Within HSE03, Pb substituting for Si in Hf3Si2 (space group P4/mbm) (1 in 12) is found to have a DOS near E_F (about ±0.4 eV) of 0.553 states/eV per atom.